Within PET-MAD-S 1.6 (machine-learned potential), CsRb2InBr4 (cesium rubidium indium bromide) (No. 10) is found to have a bulk modulus K of 14 GPa.

Ca3In2As4 (calcium indium arsenide) (No. 12) was studied in PET-OMat-S (machine-learned potential), where its bulk modulus K equals 34 GPa.

MgSn5Te6 (magnesium tin telluride) (No. 12) was studied in PET-OMat-S (machine-learned potential), where its bulk modulus K equals 39 GPa.

Within DFT-r2SCAN, WTi2Si6 (C222) is found to have a bulk modulus K of 177 GPa.